| crystal | symmetry | case | theory | remark | result |
|---|---|---|---|---|---|
| monoclinic Ho5V2O12 | No. 12 | - | r2SCAN+rVV10 | or more | maximum directional electron effective mass 50 mₑ; highest hole effective mass in any crystal direction 50 mₑ |
| Ca2H3Br | P-3m1 | - | r2SCAN | - | ρ_calc 3.01 g/cm^3; formation energy ΔEcp relative to the most competing phases 14 meV per atom; cohesive energy 3.17 eV atom⁻¹ |
| C49 titanium disilicide | No. 63 | Se at an interstitial site (Se_i) | r2SCAN | - | relaxation volume of one Se interstitial 27.2 Å^3; change in total cell magnetisation on addition of one selenium atom 0.00 μ_B |
| Ag2CdSnS4 | I-42m | - | r2SCAN+rVV10 | - | cell volume per atom 24 A^3/atom |
| tetragonal Cs2CaBr4 | No. 139 | - | HSE06 | - | calculated direct band gap 5.73 eV |
| monoclinic Nd5Ta2O12 | No. 12 | - | r2SCAN | 4f moments left out | net spin moment 0.0 Bohr magnetons per atom |
| CaNi3Al2 | P6/mmm | (11-21) surface, no spin | r2SCAN+rVV10 | - | γ_surf 1.8 J/m² |
| cubic Tl2Ru2O7 | No. 227 | - | r2SCAN | - | bulk modulus K 174 GPa |
| BaNiSi2 | Cmcm | - | r2SCAN | - | formation energy from the elements -0.4 eV atom⁻¹ |
| orthorhombic Sc2HfO5 | No. 63 | - | r2SCAN | - | net spin moment 0.0 Bohr magnetons per atom |
| TbGa3(BO3)4 | R32 | - | HSE06 | - | ρ_calc 5.21 g/cm^3; formation energy ΔEcp relative to the most competing phases 16 meV per atom |
| (100)-oriented tetragonal Ba4Mg(CN2)4F2 surface | No. 82 | - | r2SCAN | - | γ_surf 0.5 J/m² |
| Hf3NbCo8 | R3m | - | r2SCAN | - | cell volume per atom 13 A^3/atom |
| orthorhombic TiRe3 | No. 71 | - | r2SCAN | - | ρ_calc 16.99 g/cm^3; formation energy ΔEcp relative to the most competing phases 56 meV per atom; cohesive energy 7.11 eV atom⁻¹; DOS at the Fermi level 0.61 per eV per atom |
| Ba3ZnGe2 | Pnma | - | r2SCAN | - | ρ_calc 5.04 g/cm^3; formation energy ΔEcp relative to the most competing phases 48 meV per atom; cohesive energy 3.13 eV atom⁻¹; DOS at the Fermi level 0.08 per eV per atom |
| monoclinic In31MoTe16S32 | No. 8 | - | r2SCAN+rVV10 | - | formation energy from the elements -0.6 eV atom⁻¹ |
| Ta11WSi24 | C2 | - | PBEsol | - | cell volume per atom 14 A^3/atom |
| hexagonal ZrBeSi | No. 194 | - | PBEsol | - | net spin moment 0.0 Bohr magnetons per atom |
| rhombohedral CuGeAsTe | No. 160 | - | HSE06 | - | cell volume per atom 25 A^3/atom |
| (100)-oriented tetragonal Fe4Ir surface | No. 87 | slab: large | learned potential, on a structure that it relaxed and DFT didn't | - | ΔE_H* (MLFF energy and relaxation, not DFT-relaxed) -0.58 eV; CO adsorption energy from a machine learning potential (structure relaxed with that potential, not DFT) -1.68 eV; H adsorption energy minus CO adsorption energy from a machine-learned potential (geometry optimised with that potential, not DFT) 1.10 eV |
| (111)-oriented monoclinic Ni2Te3O8 surface | No. 15 | - | r2SCAN | - | H2O adsorption energy at a metal or metalloid cation site -0.90 eV; CO adsorption energy at a metal or metalloid cation site -0.64 eV; cation-site adsorption energy of CO relative to that of H2O 0.27 eV |
| tetragonal Mg2Hg2CdSe5 | No. 119 | - | r2SCAN+rVV10 | - | formation energy from the elements -0.8 eV atom⁻¹ |
| cubic LaY3O6 | No. 206 | - | HSE06 | - | calculated direct band gap 5.57 eV |
| orthorhombic HoFe3Ge2 | No. 62 | - | r2SCAN | - | formation energy from the elements -0.3 eV atom⁻¹ |